| crystal | symmetry | theory | E_f [eV/atom] | expt. |
|---|---|---|---|---|
| U₂RhGa₈ | P4/mmm, no. 123 | r²SCAN | -0.49 | - |
| ThAl₄ | Imma, no. 74 | r²SCAN | -0.31 | - |
| YPt₂Si₂ | P4/nmm, no. 129 | r²SCAN | -1.17 | - |
| NaAlO2 | P41212 | r²SCAN | -2.81 | NaAlO2 (Pna21): formation enthalpy = -273 kcal/mol (298 K) |